First-principles data

Within rev-vdW-DF2, Pd in place of one Si atom 2.7 Å below the Si-terminated IrSi(011) surface (axes b < a < c) is found to have a Pd z-coordinate relative to the top atoms of the clean slab (positive towards vacuum) of -2.40 Å, a displacement Δr of Pd from its nominal lattice site of 0.26 Å, a shortest Pd–Ir distance of 2.60 Å, a shortest Pd–Si distance of 2.61 Å, a q_Bader(Pd) of -0.12 e and a maximum displacement of the host atoms of 0.54 Å.